Formula	System	Method	Remark	⁶⁹Ga A-tensor eigenvalue of least magnitude [MHz]	Gallium-69 hyperfine parameter along the principal axis of second-strongest coupling [MHz]	Largest-magnitude principal value of the ⁶⁹Ga hyperfine tensor [MHz]
GaN	B–In complex (B_Ga–In_Ga), charge +1, spin 1/2, about C1 symmetry, nucleus: Ga with 4 N at 1.91 to 1.93 Å, 1.93 Å from the atom with the most spin	HSE06 hybrid DFT	the isotropic part lacks core polarization	-95.9	-96.8	-98.5